Simulation summary

When manganese as a solute on the (0001) face of ruthenium metal (Ru) (#194) (Mn replacing one surface-layer Ru atom every 8.1 Å along the foot of the close-packed, square-faceted A step, on unreconstructed vicinal (01-19) with alternating A and B steps an average of 10.5 Å apart) is calculated with DFT (PBEsol), the magnetic moment on the Mn atom is 2.7 μ_B.
We ran r²SCAN+rVV10 on rescaled PBEsol geometries on manganese as a solute on the (111) face of iridium (Ir) (#225) (substitutional Mn in the Ir edge row of a close-packed step (type B, triangular microfacet), Mn–Mn spacing 8.1 Å along the step, unreconstructed vicinal (332) with 12.5 Å terraces) and found that its magnetic moment on the Mn atom is 4.0 μ_B.